First-principles data

With rev-vdW-DF2, we obtain for intermetallic RhAl3 (P42/mnm) a density of states within about 0.4 eV of the Fermi level of 0.225 states/eV per atom.